DFT results

## NiNb2S6 (space group C2/m), sheet, 1 layer
r²SCAN+rVV10 results
density of states N(E) averaged over approximately EF ± 0.2 eV: 0.163 states/eV per atom

## La2Sb (space group I4/mmm), (100) surface, 4.6 Å film
r²SCAN results
mean NN distance: 3.228 Å
distance between the top and bottom atomic planes of the slab: 3.379 Å
min. internuclear distance: 3.187 Å

## Ca3Si4Zn2 (010) (space group No. 12), film thickness 6.1 Å
HSE results
remark: doubtful: the cell's symmetry or starting geometry may have kept it from a lower structure
density of states N(E) averaged over approximately EF ± 0.2 eV: 0.283 states/eV per atom

## AsGaInN (010) (space group No. 8), film thickness 9.2 Å
r²SCAN results
conduction band minimum below the vacuum level: 4.53 eV

## CdPb2STe2 (11-20) (space group No. 164), film thickness 10.8 Å
DFT-LDA results
calculated band-gap energy: 0.80 eV

## Al3BaH3Ra2Si3 (space group No. 146)
SCAN results
remark: doubtful: it includes the strain energy of another functional's geometry
excess enthalpy over a mechanical mixture of P3m1 RaAlSiH and P3m1 BaAlSiH: 1.928 meV per atom

## Co3Fe5Pt2 (space group No. 123)
GGA-PBEsol results
remark: without LO-TO splitting
highest Γ-point phonon frequency: 285 cm⁻¹

## Mg4Pt2Ga3 (space group C2/m), (110) surface, 8.1 Å film
r²SCAN results
calculated band-gap energy: 0.00 eV

## Al4Mo (100) (space group No. 87), film thickness 13.1 Å
GGA-PBEsol results
specific surface energy: 1.95 J/m²

## La3Pt8Y (space group No. 8), copper dopant on a platinum site (site 1 of 4), 1 out of 24
HSE results
density of states N(E) averaged over approximately EF ± 0.4 eV: 0.355 states/eV per atom

## Nb2PdS2Se4 (space group No. 12)
r²SCAN+rVV10 results
volume per atom: 21.2 A^3/atom

## Ga3N2P (10-10) (space group No. 157), film thickness 15.3 Å
r²SCAN results
specific surface energy: 0.57 J/m²

## HgP2 (space group No. 164)
r²SCAN+D3(BJ) results
density of states N(E) averaged over approximately EF ± 0.4 eV: 0.047 states/eV per atom

## AlCu3Ti2 (010) (space group No. 65), film thickness 19.0 Å
r²SCAN results
work function φ: 3.91 eV

## CdIn8 (space group No. 139)
DFT-LDA results
density of states N(E) averaged over approximately EF ± 0.4 eV: 0.426 states/eV per atom

## PtPd8Sn2 (space group Immm), (001) surface, 11.8 Å film
r²SCAN-L results
density of states N(E) averaged over approximately EF ± 0.2 eV: 0.576 states/eV per atom

## Ruddlesden-Popper strontium orthotitanate (space group No. 139), cobalt dopant on a titanium site, 1 out of 5
r²SCAN results
lattice constant a: 3.864 Å
unit-cell edge length c: 12.58 Å
mean distance between the dopant and its 6 nearest neighbours: 1.900 Å
change in cell volume per atom: -1.772 %

## Mg2S8ScTi3 (space group No. 166)
HSE03 results
density of states N(E) averaged over approximately EF ± 0.4 eV: 0.443 states/eV per atom

## Cl6Cs2KRh (space group No. 225)
SG4 results
calculated lowest direct bandgap: 1.634 eV

## Au3KSn3 (100) (space group No. 59), film thickness 4.7 Å
HSE results
remark: doubtful: the gap is so narrow that the bands may be crossed or inverted
calculated band-gap energy: 0.12 eV

## BaGa2MgZn2 (space group No. 164)
r²SCAN+SOC results
volume per atom: 22.1 A^3/atom

## CuIrMg3Y3Zn (space group No. 143), neutral iridium on the magnesium site, 27-site supercell, all Δμ = 0 relative to the elemental phases
MS-B86bl results
remark: doubtful: it includes the strain energy of another functional's geometry
energy of formation: -0.19 eV

## BaHfSe4Sr (space group No. 6)
GGA-PBEsol results
conduction-band effective mass: 0.60 m_e

## In3Ti4 (10-10) (space group No. 176), film thickness 13.8 Å
GGA-PBEsol results
work function φ: 3.73 eV

## Ag3Cu4 (010) (space group No. 8), film thickness 4.1 Å
GGA-PBEsol results
specific surface energy: 1.48 J/m²

## AgF6NaTl2 (space group No. 146), indium dopant on a thallium site (6-fold site), 1 out of 6
DFT-LDA results
calculated width of the largest electronic gap close to EF: 2.001 eV
calculated electronic gap between occupied and empty levels: 2.001 eV

## Cd3MgSTe3 (11-20) (space group No. 156), film thickness 6.7 Å
N12-SX results
conduction band minimum below the vacuum level: 3.03 eV

## GeNbSc (001) (space group No. 139), film thickness 14.8 Å
r²SCAN results
work function φ: 2.88 eV

## LaInO (space group P4/nmm), (100) surface, 10.1 Å film
HISS+SOC results
remark: doubtful
work function φ: 2.26 eV

## CaFe4La3O12 (space group No. 6), neutral oxygen vacancy defect (site 5 of 8), 40-site supercell, all Δμ = 0 relative to the elemental phases
r²SCAN results
energy of formation: 3.41 eV

## manganese aluminum germanide (MnAlGe) (space group No. 62), (100) facet, film thickness 9.3 Å
r²SCAN results
highest spin moment of any atom: 3.798 μ_B

## Ba2Sb4Sn2Sr (space group No. 12)
r²SCAN results
enthalpy of formation: -0.79 eV/atom